Computed values

Within DFT (PBEsol), a (100) film of BaMgIn3 (about 7 Å thick, with Ga for the outermost In) is found to have a DOS within ~0.2 eV of EF of 0.648 states/eV per atom.
CoFe3Mn (Imm2) was studied in HSE06 hybrid DFT, where its DOS within ~0.2 eV of EF equals 0.348 states/eV per atom, its spin polarization ratio near the Fermi energy equals -44.25 % and its largest local spin magnetic moment μ_spin equals 3.522 μB.
Within r2SCAN meta-GGA, Y4SiPTeSe (P2/m) is found to have a DOS within ~0.4 eV of EF of 0.256 states/eV per atom, a Hill shear modulus of 49.18 GPa, an E_VRH of 120.8 GPa, a ΔE_mix vs. P2/m Y4SiPSe2 and P2/m Y4SiPTe2 of 15.27 meV/atom, a Poisson's ratio from the Hill-averaged bulk and shear moduli of 0.228 and a polycrystalline longitudinal elastic wave velocity vl of 5.252 km s⁻¹.
Within optPBE-vdW, Sn_Nb (site 2 of 3) in Nb7Ti (I4/mmm) (1 out of 28) is found to have a DOS within ~0.4 eV of EF of 1.376 states/eV per atom.
Within DFT (PBEsol), neutral Cr_Nb in Cr3Nb2Si (P63/mmc) (36-atom cell, μi = μi(pure element)) is found to have a formation enthalpy of 1.36 eV.
Neutral F_i in BrF4K (I4/mcm) (simulation box of 24 atoms) was studied in DFT (PBEsol), where its net spin magnetization integrated over the cell equals 1 μB and its largest local spin magnetic moment μ_spin equals 0.356 μB.
a GeO2(010) slab (Pna21) (10.8 Å thick) was studied in DFT (PBEsol), where its CBM depth below vacuum equals 5.72 eV.
Within HSE06 hybrid DFT, Cu2La2O5 (C2/m) is found to have a DOS within ~0.2 eV of EF of 0.149 states/eV per atom.
Cu_Mn in Ga3MnY2 (P63/mmc) (x_Cu = 25%) was studied in DFT (PBEsol), where its DOS within ~0.4 eV of EF equals 0.694 states/eV per atom, its spin polarization ratio near the Fermi energy equals -17.51 %, its net spin magnetization integrated over the cell equals 6.043 μB and its largest local spin magnetic moment μ_spin equals 2.790 μB.
Hg_Al (next to 1 Cl) in Al2ClITe2 (Cm) (1 out of 12) was studied in RS-DDH, where its theoretical largest energy gap near the Fermi level equals 1.755 eV, its net spin magnetization integrated over the cell equals 1 μB and its largest local spin magnetic moment μ_spin equals 0.424 μB.
AlHfPd5 (P4/mmm) was studied in DFT (PBEsol), where its bulk modulus equals 175 GPa.
a Co3Ru(11-20) slab (P-6m2) (6.4 Å thick) was studied in optPBE-vdW, where its theoretical band gap equals 0.00 eV.
Within DFT (PBEsol), a (110) film of La8PtAu2 (about 10 Å thick (on the ordered crystal's own axes)) is found to have a workfunction of 2.83 eV.
a ClHOSr(11-20) slab (P63mc) (10.3 Å thick) was studied in r²SCAN+D4, where its ionisation energy equals 6.19 eV.
Within HSE06 hybrid DFT, a CdCl2OPb(010) slab (P21/c) (12.1 Å thick) is found to have a theoretical band gap of 4.56 eV.
A neutral H interstitial in Au3Cu5Sn8 (P-3m1) (48-atom cell, from the pure elements) was studied in r2SCAN meta-GGA, where its formation enthalpy equals 0.94 eV.
Within DFT (PBEsol), Ba3O6Y2 (I4/mmm) is found to have a theoretical band gap of 2.64 eV.
an AlCoRh2(11-20) slab (P3m1) (5.4 Å thick) was studied in r2SCAN meta-GGA, where its specific surface energy equals 2.13 J m-2.
Within r2SCAN meta-GGA, Sb substituting for Ge in Ta2V2GeSi (P4mm) (1 in 4) is found to have a ΔE_sub of 1.74 eV.
Hg_Ga in rhombohedral GaLaO3 (1 out of 6) was studied in DFT-LDA, where its net spin magnetization integrated over the cell equals 1 μB and its largest local spin magnetic moment μ_spin equals 0.170 μB.
Al2MoN4W (P3m1) was studied in DFT (PBEsol), where its C44 equals 74.90 GPa, its Poisson's ratio from the Hill-averaged bulk and shear moduli equals 0.320, its polycrystalline longitudinal elastic wave velocity vl equals 7.208 km s⁻¹, its speed of sound (shear waves, polycrystal) equals 3.712 km s⁻¹ and its Debye temperature from elastic wave velocities equals 555.5 K.
a Fe3Ni4(001) slab (Immm) (8.7 Å thick) was studied in DFT-LDA, where its DOS within ~0.2 eV of EF equals 1.060 states/eV per atom, its spin polarization ratio near the Fermi energy equals -69.11 % and its largest local spin magnetic moment μ_spin equals 2.605 μB.
an AgAuPdSc(100) slab (I-4m2) (8.0 Å thick) was studied in r²SCAN+D3(BJ), where its DOS within ~0.2 eV of EF equals 0.704 states/eV per atom.
Within r²SCAN+rVV10, neutral Pd_W in Pd2W (Immm) (simulation box of 27 atoms) is found to have a DOS within ~0.4 eV of EF of 0.616 states/eV per atom.
The (100) surface of Hf5C4N (C2/m) (9.4 Å film) was studied in r2SCAN meta-GGA, where its DOS within ~0.2 eV of EF equals 0.429 states/eV per atom.
Within HISS+SOC, the (110) surface of TaRu3Al2 (P4/mmm) (8.7 Å film) (remark: doubtful: it includes the strain energy of another functional's geometry) is found to have a specific surface energy of 2.96 J m-2.
Within r2SCAN meta-GGA, CuMgP (F-43m) is found to have a formation energy per atom of -0.46 eV atom⁻¹.
an AsHfPd(10-10) slab (P-62m) (5.7 Å thick) was studied in r²SCAN+SOC, where its theoretical band gap equals 0.00 eV.
Within r2SCAN meta-GGA, MgZr3Rh4 (R-3m) is found to have a DOS within ~0.2 eV of EF of 0.773 states/eV per atom.
a Cu3Sn(100) slab (I4/mmm) (9.6 Å thick) was studied in DFT (PBEsol), where its workfunction equals 4.56 eV.
Ge_Al in AgAlPdPt (P4mm) (1 out of 8) was studied in MS-PBEl, where its DOS within ~0.4 eV of EF equals 0.269 states/eV per atom.
an AgCoY4(100) slab (C2/c) (4.1 Å thick) was studied in BEEF-vdW, where its workfunction equals 2.98 eV.